We ran PET-OMat-S (machine-learned potential) on a neutral Ni-on-Al antisite in MgNi2Al in Fm-3m (32-atom cell, from the pure elements) and found that its formation energy is 1.6 eV.

We ran MACE-MPA-0 (machine-learned potential) on orthorhombic Ni4Pd2InSn in Amm2, #38 and found that its polycrystalline transverse sound velocity is 2.195 km/s and its ΘD (elastic) is 303.5 K.

We ran HISS on a (0001)-oriented surface of trigonal Pt7Pd2 in P-31m, #162 (6.8 Å thick) and found that its density of states within about 0.2 eV of the Fermi energy is 0.684 states/eV per atom.

We ran HSE on monoclinic SrCaO4 in C2, #5 (remark: doubtful: the cell isn't fully relaxed) and found that its calculated maximum gap around the Fermi energy is 5.196 eV and its calculated HOMO-LUMO gap is 5.196 eV.

We ran HSE03 on a (110)-oriented surface of monoclinic Ta2S3 in P21/m, #11 (11.4 Å thick) (remark: doubtful: the gap is so narrow that the bands may be crossed or inverted) and found that its calculated bandgap energy is 0.1 eV.

When tetragonal W6Nb5MoPt4 in I-42m, #121 is calculated with GGA-PBEsol, the density of states within about 0.4 eV of the Fermi energy is 1.003 states/eV per atom.

We ran HISS on orthorhombic BaCuSnSb in Cmcm, #63 and found that its density of states within about 0.2 eV of the Fermi energy is 0.293 states/eV per atom.

When the neutral V_B defect in trigonal HgB2C8N8 in P-3m1, #164 (supercell size: 38 atoms) is calculated with LDA, the net μ_spin per cell is 1 Bohr magnetons and the largest on-site spin moment is 0.315 Bohr magnetons.

When the (11-20) surface of MgZnGa in P-6m2 (10.8 Å film) is calculated with PET-OMat-S (machine-learned potential), the surface energy σ is 0.7 J/m2.

When the Zn_Ir defect in Cu3Au-type NbIr3 (site fraction 1/24) is calculated with GGA-PBEsol (remark: doubtful), the substitutional energy is 1.0 eV.

When a (11-20)-oriented surface of hexagonal V4AuSiC2 in P-6m2, #187 (5.8 Å thick) is calculated with r²SCAN, the density of states within about 0.2 eV of the Fermi energy is 0.818 states/eV per atom.

We ran MS-B86bl on the neutral Sb_Ge defect in trigonal GaGeSb in P-3m1, #164 (supercell size: 24 atoms) and found that its density of states within about 0.4 eV of the Fermi energy is 0.169 states/eV per atom.

When a (010)-oriented surface of monoclinic Pb4SnSe2Te3 in C2/m, #12 (6.7 Å thick) is calculated with HSE, the calculated bandgap energy is 0.0 eV.

We ran HSE on hexagonal AuAl in P-6m2, #187 and found that its density of states within about 0.4 eV of the Fermi energy is 0.224 states/eV per atom.

When a 2D sheet of monoclinic PtNiS4 in P2/m, #10 (2-layer) is calculated with r2SCAN+D3(BJ), the cleaving energy is 0.5 J/m2.

When orthorhombic BaLaCuO4 in Fmm2, #42 is calculated with r²SCAN, the a-axis lattice constant is 5.508 Å, the b is 5.509 Å, the lattice constant c is 12.96 Å, the ρ is 6.821 g/cm³, the mean nearest-neighbour distance is 2.168 Å and the Cu–neighbour distance averaged over the 6 closest atoms is 2.030 Å.